Computed values

Crystal	Space group	Case	Theory	Median heat-carrier MFP [nm]	Median velocity of the phonons responsible for heat conduction [km s⁻¹]	τ$_{median}$ of heat-conducting phonons [ps]
Cu2ZnSiS4	Pc	at 300 K	DFT (r2SCAN)	170	2.8	51
Zr$_2$InN MAX phase	-	300 K	DFT (r2SCAN)	27	2.3	11
Al1 As1 O6 Zn2	C2/c, #15	300 K	DFT (r2SCAN)	120	3.8	23
usovite (Ba$_2$CaMgAl$_2$F$_{14}$)	-	300 K	DFT (r2SCAN)	14	2.3	5.1
Ca3Al3SbSi2O14	P321	at 600 K	DFT (r2SCAN)	0.69	2.0	0.36
F1 La1 Se1	P6$_3$/mmc, #194	300 K	DFT (r2SCAN)	19	2.2	9.2
La3UO6Cl3	P63/m	at 600 K	DFT (r2SCAN)	6.4	2.2	2.8
Hg2 I1 K1 O2	P6$_2$22, #180	300 K	r2SCAN+rVV10	6.1	1.4	3.8